r²SCAN predicts that BiHo$_{4}$S$_{2}$ (space group Cmcm) has a bulk modulus of 83 GPa.
r²SCAN predicts that rhombohedral Pr₄CuS₃ (space group R3̄m, No. 166) has a density of 5.98 g/cm³, an energy above competing phases of 50 meV/atom and a states at Fermi level of 0.61 per eV per atom.
the study of adsorption in BEEF-vdW (on RPBE's structures) gives the (130) surface plane of CoMo$_{3}$B$_{3}$ (space group Cmcm) a spread of the adsorption energy of CO over BEEF-vdW's ensemble of 0.17 eV.
r2SCAN+rVV10 gives Mn3FeGe2 (space group Amm2) a bulk modulus of 100 GPa.
r2SCAN, against HSE06's band edges gives a Na$_{i}$ center in Zn$_{3}$TeS$_{2}$ (space group Cc) a defect's donor level, below the conduction-band bottom of 0.05 eV, a defect's acceptor level, above the valence-band top of 2.53 eV and a defect's deepest level, from the nearer band edge of 0.05 eV.
r²SCAN predicts that InCdAsS (space group R3m) has a volume of 27.0 Å³/atom.
r²SCAN predicts that the (10$\bar{1}$1) surface plane of CuBaP (space group P6$_{3}$/mmc) has a work function of 2.01 eV.
r2SCAN0 gives Hf$_{7}$BaAsO$_{16}$ (space group P1) a calculated band gap of 3.39 eV.
r²SCAN gives the (110) surface of Sm3InS6 (space group Pnnm) a surface energy of 0.77 J/m2.
r²SCAN predicts that the (110) surface plane of TcTa (space group Pm$\bar{3}$m) (remark: on (110), next to Ta and Tc) has a barrier to splitting gaseous CH4 in r2SCAN of 0.597 eV, an energy of CH4's fragments side by side in r2SCAN of -1.01 eV and a transition-state energy for splitting CH4 in r2SCAN of 0.60 eV.
r²SCAN gives the (010) surface plane of Zn$_{4}$CdO$_{5}$ (space group Cmc2$_{1}$) an ionization energy of 5.79 eV.
r2SCAN+U predicts that NiNaIO$_{6}$ (space group P312) has a formation energy of -0.84 eV/atom.
r2SCANh gives YBi7Si8O28 (space group C2) a formation energy of -2.40 eV/atom.
r2SCAN+U predicts that weberite-type CrMgNa$_{2}$F$_{7}$ (remark: the magnetic order is undecided) has a largest atomic moment of 2.41 μB, a magnetisation of 0.26 T and a lead of parallel spins over the best other order of 0.0 meV per magnetic atom.
r²SCAN gives V$_{3}$Nb$_{2}$Ti$_{3}$Li$_{4}$O$_{16}$ (space group Cm) a formation energy of -2.83 eV/atom.
r²SCAN predicts that ScAgBa$_{2}$O$_{4}$ (space group P4/mmm) has a shear modulus of 36 GPa and a Young's modulus of 95 GPa.
r²SCAN predicts that AuPdDySi$_{2}$ (space group I$\bar{4}$m2) has a bulk modulus of 139 GPa.
r2SCAN+rVV10 gives rock-salt BaSe (space group Fm-3m) a net magnetic moment of 0.00 μB/atom.
r²SCAN predicts that a neutral N vacancy in Sc3ZrN4 (space group Pm-3m) has a change of the net moment by a vacancy of 0.00 μB.
r²SCAN predicts that TiCoO$_{3}$ (space group R32) has a formation energy of -2.42 eV/atom. Measurements on TiCoO3 (trigonal, R-3) find a formation enthalpy of -1207.5 kJ/mol (298 K).
a search for surface states (r2SCAN+rVV10) predicts that InMg$_{2}$AgTe$_{4}$ (space group I$\bar{4}$2m) (remark: may differ on a face or cut of like energy) has a calculated reach of empty surface states into the gap of 0.00 eV, a calculated reach of filled surface states into the gap of 0.08 eV and a calculated part of the gap that surface states fill of 0.08 eV.
band alignment in G0W0 (on r2SCAN's bands) predicts that the (0001) surface plane of InSiSe$_{3}$ (space group P$\bar{3}$1m) has an ionisation energy by G0W0 at the most stable face of 6.87 eV and an electron affinity by G0W0 at the most stable face of 5.00 eV.
r2SCAN+U+rVV10 gives MgSb2O6 (space group P42/mnm) a net magnetic moment of 0.00 μB/atom.
r²SCAN gives Sc$_{31}$GaO$_{64}$ (space group Cm) a net magnetic moment of 0.00 μB/atom.